DFT results

- Ti<sub>2</sub>HfCN<sub>2</sub> (Imm2), neutral vacant N site (site 2 of 2), cell size N<sub>atoms</sub> = 30: DFT (PBEsol) density of states N(E) averaged over approximately E<sub>F</sub> ± 0.4 eV 0.342 states/eV per atom
- ruthenium monoaluminide (R-3m): SCAN density of states N(E) averaged over approximately E<sub>F</sub> ± 0.4 eV 0.715 states/eV per atom
- ordered Mo<sub>0.5</sub>W<sub>0.5</sub>N (P-6m2), Sn substituting for Mo (site 1 of 2), 11.1% Sn doping: r2SCAN+rVV10 density of states N(E) averaged over approximately E<sub>F</sub> ± 0.4 eV 0.397 states/eV per atom
- Ti<sub>4</sub>AlSi<sub>3</sub> (I4/mmm): rSCAN density of states N(E) averaged over approximately E<sub>F</sub> ± 0.4 eV 0.576 states/eV per atom
- Ba2IrO4 (I4/mmm), neutral O interstitial, 35-atom cell: r2SCAN meta-GGA density of states N(E) averaged over approximately E<sub>F</sub> ± 0.4 eV 0.566 states/eV per atom
- YSc<sub>4</sub>N<sub>5</sub> (I4/mmm), neutral vacant N site (next to 5 Sc and 1 Y), cell size N<sub>atoms</sub> = 50: DFT (PBEsol) density of states N(E) averaged over approximately E<sub>F</sub> ± 0.4 eV 0.133 states/eV per atom
- WTiGe<sub>2</sub> (Pmm2), Ga substituting for Ge (next to 6 Ge, 2 Ti and 4 W), 25% Ga doping: optB86b-vdW density of states N(E) averaged over approximately E<sub>F</sub> ± 0.4 eV 0.530 states/eV per atom
- ordered Hf<sub>0.75</sub>Zr<sub>0.25</sub>N (Pm-3m), O substituting for N (next to 6 Hf), 1 in every 16 substituted: DFT (PBEsol) density of states N(E) averaged over approximately E<sub>F</sub> ± 0.4 eV 0.295 states/eV per atom
- YRh<sub>3</sub>B (R-3m): DFT (PBEsol) density of states N(E) averaged over approximately E<sub>F</sub> ± 0.4 eV 0.533 states/eV per atom
- TaVNbWO<sub>8</sub> (Imm2): DFT (PBEsol) density of states N(E) averaged over approximately E<sub>F</sub> ± 0.4 eV 0.359 states/eV per atom
- TaW<sub>3</sub>Se<sub>4</sub>Te<sub>4</sub> (P3m1), neutral vacant Se site (site 3 of 4), cell size N<sub>atoms</sub> = 36: DFT-LDA density of states N(E) averaged over approximately E<sub>F</sub> ± 0.4 eV 0.370 states/eV per atom
- barium iron tantalate (P4/mmm), H substituting for O (next to 2 Fe), 16.7% H doping: DFT (PBE) density of states N(E) averaged over approximately E<sub>F</sub> ± 0.4 eV 0.327 states/eV per atom, spin polarization ratio near the Fermi energy -48.06 %
- Ti<sub>7</sub>CN<sub>6</sub> (R-3m), Zr substituting for Ti (site 2 of 4), 14.3% Zr doping: r2SCAN meta-GGA density of states N(E) averaged over approximately E<sub>F</sub> ± 0.4 eV 0.380 states/eV per atom
- Li<sub>2</sub>ZrRh<sub>4</sub>Bi (R-3m): r2SCAN+rVV10 density of states N(E) averaged over approximately E<sub>F</sub> ± 0.4 eV 0.305 states/eV per atom
- RuFe<sub>2</sub>Ni (P4/mmm): DFT (PBEsol) (remark: doubtful: the average over energy may be far from the value at the Fermi level itself, and can even change the other way) density of states N(E) averaged over approximately E<sub>F</sub> ± 0.4 eV 1.318 states/eV per atom, spin polarization ratio near the Fermi energy -8.13 %
- ZrWCS (P-6m2): DFT (PBE) density of states N(E) averaged over approximately E<sub>F</sub> ± 0.4 eV 0.428 states/eV per atom
- AgCuAl (P3m1): LAK (remark: doubtful: the k-mesh, or the interpolation on it, may be too coarse) density of states N(E) averaged over approximately E<sub>F</sub> ± 0.4 eV 0.279 states/eV per atom
- Be2Si2As3P (Pm), neutral Be-on-As antisite (site 1 of 3), 32-atom cell: DFT (PBEsol) density of states N(E) averaged over approximately E<sub>F</sub> ± 0.4 eV 0.137 states/eV per atom
- Pt$_3$NiFeY (P-6m2): r2SCAN meta-GGA density of states N(E) averaged over approximately E<sub>F</sub> ± 0.4 eV 0.804 states/eV per atom, spin polarization ratio near the Fermi energy -21.42 %, maximum site-projected spin moment 3.182 Bohr magnetons
- ordered Zr<sub>0.25</sub>Ti<sub>0.75</sub>Si (Pm), Al substituting for Si (site 1 of 4), 6.25% Al doping: r2SCAN meta-GGA density of states N(E) averaged over approximately E<sub>F</sub> ± 0.4 eV 0.366 states/eV per atom
- NbWS<sub>4</sub> (P-6m2), vanadium substituting for Nb, 1 in every 4 substituted: PBE+D3(BJ) density of states N(E) averaged over approximately E<sub>F</sub> ± 0.4 eV 0.338 states/eV per atom, spin polarization ratio near the Fermi energy -7.76 %, total spin magnetic moment of the cell 1.646 Bohr magnetons, maximum site-projected spin moment 0.732 Bohr magnetons
- AlB2-type MgB2 (P6/mmm), neutral B vacancy, 24-atom cell: r2SCAN+rVV10 density of states N(E) averaged over approximately E<sub>F</sub> ± 0.4 eV 0.182 states/eV per atom
- NbMoAl<sub>10</sub> (P312), neutral vacant Al site (site 5 of 5), cell size N<sub>atoms</sub> = 36: rSCAN density of states N(E) averaged over approximately E<sub>F</sub> ± 0.4 eV 0.468 states/eV per atom
- WHf<sub>3</sub>Se<sub>8</sub> (Pmm2), P substituting for Se (site 4 of 4), 1 in every 16 substituted: rev-vdW-DF2 density of states N(E) averaged over approximately E<sub>F</sub> ± 0.4 eV 0.418 states/eV per atom
- PtPd<sub>5</sub>Si<sub>3</sub> (Cm), neutral Si antisite on the Pd site (site 2 of 3), cell size N<sub>atoms</sub> = 27: RPBE density of states N(E) averaged over approximately E<sub>F</sub> ± 0.4 eV 0.240 states/eV per atom
- Na3AgIn2 (Fd-3m), Zn substituting for Ag, 1 in 4: DFT (PBEsol) density of states N(E) averaged over approximately E<sub>F</sub> ± 0.4 eV 0.347 states/eV per atom
- TaIrO<sub>4</sub> (Pmn2<sub>1</sub>): DFT (PBE) density of states N(E) averaged over approximately E<sub>F</sub> ± 0.4 eV 0.352 states/eV per atom
- TaSiC<sub>2</sub> (P3m1), Nb substituting for Ta (site 1 of 4), 1 in every 12 substituted: DFT (PBEsol) (remark: doubtful: the average over energy may be far from the value at the Fermi level itself, and can even change the other way) density of states N(E) averaged over approximately E<sub>F</sub> ± 0.4 eV 0.248 states/eV per atom
- A15 Mo<sub>3</sub>Al (Pm-3n), neutral vacant Mo site, cell size N<sub>atoms</sub> = 32: DFT (PBE) density of states N(E) averaged over approximately E<sub>F</sub> ± 0.4 eV 0.577 states/eV per atom
- VNbCN (P3m1), neutral interstitial H atom, -1.5% biaxial strain in the (0001) plane, 36-atom supercell: rVV10 density of states N(E) averaged over approximately E<sub>F</sub> ± 0.4 eV 0.447 states/eV per atom
- NiAl3 (C2/m): DFT (PBE) density of states N(E) averaged over approximately E<sub>F</sub> ± 0.4 eV 0.353 states/eV per atom
- Ta<sub>2</sub>NbC<sub>3</sub> (P-3m1): DFT (PBEsol) density of states N(E) averaged over approximately E<sub>F</sub> ± 0.4 eV 0.318 states/eV per atom